Crystal & System & Theory & Remark & Result \\
\hline
Ge(111) with 1 ML on-top H (one per top Ge) and 7.2 O/nm² adsorbed & removal of one surface atom as Ge(g), 1.25 nm² cell & r2SCAN+rVV10 & not checked against measurements; an upper bound & removal energy (at the easiest site found, with any ligands taken from the surface) 5.91 eV \\
2×1-reconstructed clean Si(001) surface at −3.0% biaxial in-plane strain & neutral Bi atom on Si's site, 2.22 nm² cell & HSE06-D3(BJ)//r2SCAN+rVV10 & r2SCAN+rVV10 missed its lab check; its electronic state is in doubt; may include the trapping of the dopant's carrier & segregation energy from the ninth atomic layer to the top atomic layer (negative if favourable) -2.38 eV; segregation energy from the ninth atomic layer to the second atomic layer (negative if favourable) -0.73 eV; segregation energy from the ninth atomic layer to the third atomic layer (between the dimer rows) (negative if favourable) -0.45 eV; segregation energy from the ninth atomic layer to the third atomic layer (under a dimer row) (negative if favourable) -0.30 eV; segregation energy from the ninth atomic layer to the fourth atomic layer (between the dimer rows) (negative if favourable) -0.44 eV; segregation energy from the ninth atomic layer to the fourth atomic layer (under a dimer row) (negative if favourable) -0.21 eV \\